According to PBEsol on HSE06 geometries, Ca_Ga-Ca_Ga in wurtzite GaN (space group P6₃mc, no. 186) (charge -1, spin 1/2, about Cs symmetry, nucleus: Ga with 4 N at 1.94 to 1.95 Å, 4.49 Å from the atom with the most spin, mean of 2 alike) (remark: the isotropic part lacks core polarization) has an isotropic hf interaction constant a of ⁶⁹Ga of -4.84 MHz and a ⁶⁹Ga anisotropic hyperfine parameter b (A∥ = a + 2b) of 0.40 MHz.
At the r²SCAN on HSE06 geometries level, a Ta_Ga center in beta-Ga₂O₃ (charge +1, spin 1/2, on the Ga site with 6 O at a mean 2.00 Å, about Cs symmetry, nucleus: Ga with 4 O at 1.82 to 1.90 Å, 3.38 Å from the atom with the most spin) (remark: sensitive to the k-mesh; the isotropic part lacks core polarization; in a test radical the isotropic part was over 25% off the all-electron value) shows an isotropic hf interaction constant a of ⁶⁹Ga of 24.9 MHz and a ⁶⁹Ga anisotropic hyperfine parameter b (A∥ = a + 2b) of 0.58 MHz.
According to HSE06, a Wᵢ center in zinc-blende GaAs (space group F4̄3m, no. 216) (charge +2, spin 1, about C3v symmetry, nucleus: Ga with 4 As at 2.44 to 2.50 Å, 4.69 Å from the atom with the most spin, mean of 3 alike) (remark: the isotropic part lacks core polarization) has an isotropic hf interaction constant a of ⁶⁹Ga of -8.91 MHz and a ⁶⁹Ga anisotropic hyperfine parameter b (A∥ = a + 2b) of -0.50 MHz.